With mTASK, we obtain for Al3NbMo4 (space group P4/mmm) (-1.5% biaxial strain in the (100) plane, other dimensions held) a calculated band gap of 0.00 eV.